{"formula": "SiO2 in the amorphous state", "case": "reaction Si-O + NH3 → Si-NH2 + H-O of one molecule with one Si-O bond, single typical site: bond length 1.61 Å, Si under attack with 4 O neighbors, departing O with 2 Si neighbors and a bond angle of 158°", "xc": "PBE0-D3(BJ) on r2SCAN+rVV10 geometries", "remark": "barely checked against measurements; a learned potential made the glass; other bonds change too; probably about 0.2 eV too low, to judge by coupled cluster on molecules; includes the molecule's move from another atom, where it may react more easily", "ΔE‡ relative to the molecule's lowest minimum beside the bond [eV]": 2.35}
{"formula": "Si(111) covered by 1 ML H (one per top Si atom)", "case": "etch step (*Si)GeH3 + HF(g) → *SiH + GeH3F(g) (HF breaking the last Ge-Si back bond), lateral cell area of 1.15 nm²", "xc": "r2SCAN+rVV10", "remark": "this method missed its lab check on barriers", "intrinsic activation energy (relative to the adsorbed reactant) [eV]": 1.86, "ΔETS (relative to the separated reactants) [eV]": 1.70, "ETS − E_products(ads) [eV]": 1.85}